DFT results

compound & symmetry & case & theory & result \\
\hline
tetragonal Be$_{3}$As$_{4}$Se & P-4m2 & - & DFT (r2SCAN) & volume 18.5 Å³/atom \\
Sr3GaSb3 & Cmce & no spin & DFT (r2SCAN) & formation energy -1.06 eV/atom \\